DFT results

Crystal; Space group; Case; Theory; Remark; Result
rhombohedral lutetium scandium selenide (LuScSe₂); R3m; -; hybrid DFT (HSE06); -; "density of states within about 0.2 eV of the Fermi energy 0.225 states/eV per atom; average band velocity magnitude at E_F 3.272 10⁵ m/s"
tetragonal Sr-Zn-Al compound SrZn₃Al₄; P4/mmm; -; DFT (r2SCAN); -; density of states within about 0.2 eV of the Fermi energy 0.280 states/eV per atom
hexagonal molybdenum tungsten nitride (Mo₃WN₄); P6̄m2; uniaxial [112̄0] strain of -0.8%; hybrid DFT (HSE06); -; "density of states within about 0.2 eV of the Fermi energy 0.370 states/eV per atom; E_strained − E_unstrained 1.142 meV per atom; uniaxial normal stress (compression negative) -4.772 GPa"
orthorhombic Zr-Rh-Cu compound Zr₄RhCu; Cmmm; -; DFT-PBEsol; -; density of states within about 0.2 eV of the Fermi energy 0.554 states/eV per atom
Ba3Ca; Fm-3m; -; DFT-PBEsol; -; "density of states within about 0.2 eV of the Fermi energy 1.671 states/eV per atom; average band velocity magnitude at E_F 2.220 10⁵ m/s; isotropically averaged Drude plasma energy 2.403 eV; orientationally averaged ρλ figure of merit 23.32 10⁻¹⁶ Ω m²; bare in-plane plasma frequency ω_p,ab 2.368 eV; unscreened plasma frequency along c 2.384 eV"
Hf3Se; Cmcm; on the lattice of Ti3Se; hybrid DFT (HSE06); -; density of states within about 0.2 eV of the Fermi energy 0.298 states/eV per atom
orthorhombic Ca-Ag compound Ca₂Ag₃; Immm; at the lattice parameters of Ca₂Pd₃; DFT (r2SCAN); -; "density of states within about 0.2 eV of the Fermi energy 0.517 states/eV per atom; isotropically averaged Drude plasma energy 4.812 eV; orientationally averaged ρλ figure of merit 13.66 10⁻¹⁶ Ω m²"
L21 Au₂HfIn; -; -; WC; -; density of states within about 0.2 eV of the Fermi energy 0.313 states/eV per atom
Zr5Te; Cmmm; at 8 GPa; LDA (VWN); -; density of states within about 0.2 eV of the Fermi energy 1.148 states/eV per atom
tetragonal Y-Cu-Zn compound Y₃CuZn₂; P4/mmm; -; DFT (r2SCAN); -; "density of states within about 0.2 eV of the Fermi energy 0.758 states/eV per atom; isotropically averaged Drude plasma energy 3.898 eV; bare in-plane plasma frequency ω_p,ab 4.071 eV; unscreened plasma frequency along c 3.529 eV; orientationally averaged ρλ figure of merit 14.03 10⁻¹⁶ Ω m²; basal-plane ρλ 13.01 10⁻¹⁶ Ω m²"
tetragonal SeSiY₂; P4/mmm; -; DFT-PBEsol; -; "density of states within about 0.2 eV of the Fermi energy 0.216 states/eV per atom; average band velocity magnitude at E_F 5.555 10⁵ m/s; Hill-averaged shear modulus G_H 46.40 GPa; Hill Young's modulus E_H 116.5 GPa; single-crystal elastic constant C11 129.0 GPa; single-crystal elastic constant C12 84.39 GPa"
Ni6TaSb; Cmmm; -; hybrid DFT (HSE06); -; density of states within about 0.2 eV of the Fermi energy 0.359 states/eV per atom
rhombohedral HfInSSe; R3m; -; HSEsol; -; "density of states within about 0.2 eV of the Fermi energy 0.353 states/eV per atom; average band velocity magnitude at E_F 6.377 10⁵ m/s"
tetragonal palladium copper gallium arsenide (Pd₄CuGaAs); P4/mmm; -; DFT (r2SCAN); doubtful; density of states within about 0.2 eV of the Fermi energy 0.478 states/eV per atom
tetragonal W-Nb-Al compound WNb₂Al; P4/mmm; -; WC; -; "density of states within about 0.2 eV of the Fermi energy 0.739 states/eV per atom; average band velocity magnitude at E_F 3.103 10⁵ m/s"
ScGaAl; P4/nmm; -; vdW-DF-cx; -; density of states within about 0.2 eV of the Fermi energy 0.652 states/eV per atom
TaWGe; P4/nmm; -; r2SCAN+SOC; -; density of states within about 0.2 eV of the Fermi energy 0.625 states/eV per atom
orthorhombic W-Ru-Co-Pt compound WRuCoPt; Pmmm; -; DFT (r2SCAN); -; "density of states within about 0.2 eV of the Fermi energy 0.497 states/eV per atom; average band velocity magnitude at E_F 4.429 10⁵ m/s; spin polarisation of the electronic states near the Fermi level 12.57 %; largest local magnetic moment (spin contribution) 1.428 μB"
hexagonal Y-In-Al compound Y₄InAl; P6̄m2; at the lattice parameters of Sc₄InAl; HSE12; -; density of states within about 0.2 eV of the Fermi energy 0.846 states/eV per atom
tetragonal Y-Sc-Cu compound Y₃ScCu₄; P4/mmm; at the lattice parameters of Y₃ScIr₄; hybrid DFT (HSE06); -; density of states within about 0.2 eV of the Fermi energy 0.504 states/eV per atom
TaTi3CN; Cm; -; DFT (r2SCAN); -; "density of states within about 0.2 eV of the Fermi energy 0.708 states/eV per atom; isotropically averaged Drude plasma energy 3.574 eV; orientationally averaged ρλ figure of merit 12.43 10⁻¹⁶ Ω m²"
Sc2Hf2BiSb; I4mm; -; DFT (r2SCAN); -; density of states within about 0.2 eV of the Fermi energy 0.883 states/eV per atom
ZrIrPtZn; I-4m2; -; vdW-DF-cx; -; "density of states within about 0.2 eV of the Fermi energy 0.311 states/eV per atom; average band velocity magnitude at E_F 7.280 10⁵ m/s"
Ge2Sn; Imm2; -; AM05; -; density of states within about 0.2 eV of the Fermi energy 0.045 states/eV per atom
hexagonal copper zinc germanide (CuZn₂Ge); P6₃/mmc; at the lattice parameters of IrZn₂Ge; DFT (LDA); -; density of states within about 0.2 eV of the Fermi energy 0.300 states/eV per atom
hexagonal C₂Nb₄SiSn; P6̄m2; at the lattice parameters of Hf₄C₂SiSn; r2SCAN-L; -; density of states within about 0.2 eV of the Fermi energy 0.556 states/eV per atom
trigonal gallium aluminum arsenide (Ga₂AlAs₃); P3̄m1; at the lattice parameters of In₂AlAs₃; WC; -; density of states within about 0.2 eV of the Fermi energy 0.590 states/eV per atom
tetragonal Hf-Zr-Ag compound Hf₂ZrAg; P4/mmm; at the lattice parameters of Hf₂NbAg; WC; -; "density of states within about 0.2 eV of the Fermi energy 1.159 states/eV per atom; average band velocity magnitude at E_F 3.506 10⁵ m/s"
cubic Ti-Ru-Pt-Al compound TiRuPtAl; F4̄3m; -; MS2; -; "density of states within about 0.2 eV of the Fermi energy 0.926 states/eV per atom; average band velocity magnitude at E_F 2.507 10⁵ m/s"
rhombohedral tetraphosphorus triselenide; R3̄m; -; r2SCAN+rVV10; -; density of states within about 0.2 eV of the Fermi energy 0.095 states/eV per atom
trigonal osmium arsenide (Os₃As₂); P3̄m1; +4.5% shear, axes [0001] and [112̄0]; rev-vdW-DF2; -; "density of states within about 0.2 eV of the Fermi energy 0.724 states/eV per atom; E_strained − E_unstrained 8.571 meV per atom; stress in shear 3.765 GPa"
tetragonal Au-Ag-In compound Au₂AgIn; I4/mmm; -; DFT (r2SCAN); -; "density of states within about 0.2 eV of the Fermi energy 0.276 states/eV per atom; average band velocity magnitude at E_F 13.77 10⁵ m/s"